First-principles data

Ca2Ge4AsP3 (Pm)
functional: rVV10
mean distance from P to its 3 nearest neighbours: 2.555 Å
mean distance from As to its 3 nearest neighbours: 2.620 Å

Ca4Au4AsP3 (Fmm2)
functional: r²SCAN
mean distance from P to its 3 nearest neighbours: 2.423 Å

CsKCd2AsP (C2/m)
functional: r²SCAN
mean distance from P to its 3 nearest neighbours: 2.551 Å
mean distance from As to its 3 nearest neighbours: 2.630 Å

B3PN2 (Cmcm)
functional: r²SCAN+rVV10
mean distance from P to its 3 nearest neighbours: 1.820 Å

Ge4As3PSe4 (P1)
functional: r²SCAN+D3(BJ)
mean distance from P to its 3 nearest neighbours: 2.372 Å